DFT results

## AlCu4(0001) slab (P-3m1), 20.3 Å slab
r²SCAN results
remark: doubtful
work function Φ: 5.02 eV

## NbRh(001) slab (P2/m), 11.3 Å slab
OFR2 results
work function Φ: 4.28 eV